r2SCAN with HSE06 band edges gives Pt2Te3 on AlN(0001) (remark: this method failed its lab check) a Schottky barrier Φ_n of 1.32 eV and a Schottky barrier Φ_p of 4.29 eV. r2SCAN+rVV10 with HSE06 band edges gives rhombohedral RhF3(10-14)/monoclinic La2SiO5(10-1) a barrier height for holes going from the film to the substrate of 0.33 eV and a barrier height for electrons going from the substrate to the film of -2.71 eV. r2SCAN+rVV10 gives a cubic HfMo2(111)/hexagonal Ca5P3O12F(0001) stack (remark: this method failed a lab check: work of separation) a work of separation per unit area of 1.36 J/m^2. r2SCAN+rVV10 with HSE06 band edges gives orthorhombic La3TaO7(100)/tetragonal NdSF(001) (remark: 4f levels left out) a barrier height for holes going from the film to the substrate of -0.82 eV and a barrier height for electrons going from the substrate to the film of 2.06 eV. HSE gives tetragonal CuAlTe2(001)/cubic GaSb(100), lattice match 2 (remark: not checked against measurements) a barrier height for holes going from the film to the substrate of -0.28 eV and a barrier height for electrons going from the substrate to the film of 1.18 eV. r2SCAN+rVV10 gives a tetragonal MoO2(101)/cubic ZnSe(110) stack a minimum atom–atom distance between film and substrate of 1.91 Å and an interfacial dipole shift of -0.79 eV. r2SCAN+rVV10 with HSE06 band edges predicts that hexagonal Nb3S4(10-10)/trigonal HfS2(0001) (remark: this method failed a lab check: a barrier's change between two metals on one substrate) has a Schottky barrier Φ_n of 0.25 eV and a Schottky barrier Φ_p of 1.60 eV. r2SCAN+rVV10 with HSE06 band edges gives tetragonal NiSi3P4(101)/orthorhombic BiTaO4(010) a barrier height for holes going from the film to the substrate of 2.55 eV and a barrier height for electrons going from the substrate to the film of -0.75 eV. r2SCAN+rVV10 with HSE06 band edges gives orthorhombic Ni3B(001)/rhombohedral NaHoS2(0001) (remark: this method failed a lab check: a barrier's change between two metals on one substrate; 4f levels left out) a Schottky barrier Φ_n of 0.55 eV and a Schottky barrier Φ_p of 2.56 eV. r2SCAN+rVV10 gives WSi2N4/W0.5Mo0.5Se2 bilayer an interfacial binding energy (E_b) of 19.22 meV/Å², an interlayer separation of 3.385 Å and a dipole-induced potential step at the interface of -0.146 eV. r²SCAN predicts that the crystalline V3W/a-ZrO2 interface, with 7 interfacial O atoms per nm² (remark: a learned potential made the glass; this method failed its lab check) has a metal gate effective work function of 4.090 eV. r2SCAN+rVV10 gives WSe2 monolayer/Zn(0001) an unrelaxed interfacial cleavage energy of 0.417 J/m^2, an interface distance d of 3.302 Å, a work function Φ of the contact of 4.293 eV and a vacuum level shift on adding the 2D layer of -0.030 eV. r2SCAN+rVV10 predicts that P-62m Pt2Ge(11-21) on R-3 CaPdF6(01-12) has a minimum atom–atom distance between film and substrate of 1.79 Å and an interfacial dipole shift of -2.06 eV. r2SCAN+rVV10 with HSE06 band edges predicts that Pnma SrY2O4(001) on P-4m2 AlInAs2(112) [zincblende (110)] has a barrier height for holes going from the film to the substrate of -3.23 eV and a barrier height for electrons going from the substrate to the film of 0.68 eV. r²SCAN predicts that Ga in place of Si at the interface of SiO2 on 4H-SiC(0001) (1.74×10¹⁴ per cm²) (remark: an idealized interface; this method failed its lab check) has a segregation energy referenced to the 4H-SiC interior (negative favours the interface) of -0.24 eV. r²SCAN predicts that MoSi2(001)/Si(110) contact with Al dopant atoms on interfacial Si sites (incorporated dose: 1.59x10^14 at/cm2) (remark: the contact is strongly strained; the reference site may not be converged; an idealized interface; this method failed its lab check) has an impurity energy at the interface relative to the Si interior of -1.47 eV, a dopant energy at the interface relative to that in bulk MoSi2 of -0.50 eV and a partition energy in MoSi2 relative to Si of -0.97 eV.